First-principles data

| Crystal | Case | Theory | Remark | Result |
|---|---|---|---|---|
| the reaction SiF2* → SiF* + F* on Si-terminated tetragonal MoSi2(112) | - | RPBE//rev-vdW-DF2 | the surface itself rearranges | forward activation barrier from the adsorbed reactant 0.72 eV; transition-state level on the energy profile, with the gas-phase reactant as zero -0.61 eV |
| CH$_3$C(CH$_2$)NCCH$_2$* → CH$_3$C(CH$_2$)N* + CH$_2$C* on Si-terminated NiSi$_2$(111) | - | RPBE//rev-vdW-DF2 | - | forward activation barrier from the adsorbed reactant 1.18 eV; transition-state level on the energy profile, with the gas-phase reactant as zero 0.00 eV |
| CH$_3$C(CH$_3$)NCCH$_2$(ads) → CH$_3$C(CH$_2$)NCCH$_2$(ads) + H(ads) on Si-terminated CoSi$_2$(111) | - | RPBE//rev-vdW-DF2 | - | forward activation barrier from the adsorbed reactant 0.88 eV |
| reaction Cu(dmap)* → Cu* + dmap* on Cu(111) | dmap: 1-dimethylamino-2-propoxide | optB88-vdW//rev-vdW-DF2 | the same calculation in rev-vdW-DF2 missed its lab check | forward activation barrier from the adsorbed reactant 0.57 eV |